Calculated properties

## tetragonal ordered Mg₀.₅Cd₀.₂₅Zn₀.₂₅Se in I4̄2m, no. 121, (100) facet, film thickness 14.8 Å
HISS results
theoretical band gap: 1.82 eV

## tetragonal Fe₂Rh₃Au₃Al₄ in I4/mmm, no. 139
PBEsol results
theoretical band gap: 0.00 eV

## rhombohedral Ag₃Ga₂ in R3̄, no. 148, (0001) facet, film thickness 10.7 Å
HSE06 results
theoretical band gap: 0.00 eV

## orthorhombic KAu₃Sn₃ in Pmmn, no. 59, (100) facet, film thickness 7.0 Å
HSE06 results
theoretical band gap: 0.00 eV

## monoclinic ordered Ga₀.₈Al₀.₂As₀.₂Sb₀.₈ in Cm, no. 8, (010) facet, film thickness 6.4 Å
HSE06 results
theoretical band gap: 0.58 eV

## hexagonal RbTe in P6̄2m, no. 189
revTPSS results
theoretical band gap: 0.71 eV

## hexagonal PtPd₅ in P6̄m2, no. 187, (112̄0) facet, film thickness 5.4 Å
HSE06 results
theoretical band gap: 0.00 eV

## triclinic Ta₂Mo₉ in P1̄, no. 2, (100) facet, film thickness 15.5 Å
LDA results
theoretical band gap: 0.00 eV

## monoclinic Rh₃Cu₇ in C2/m, no. 12, (110) facet, film thickness 14.1 Å
HSE06 results
theoretical band gap: 0.00 eV

## tetragonal ZrTiPd in I4mm, no. 107, (110) facet, film thickness 11.2 Å
PBEsol results
theoretical band gap: 0.00 eV

## Y2CN2O2 in P-3m1
optB86b-vdW results
theoretical band gap: 3.88 eV

## monoclinic In₂ZrCl₆ in C2/m, no. 12
r2SCAN results
theoretical band gap: 2.68 eV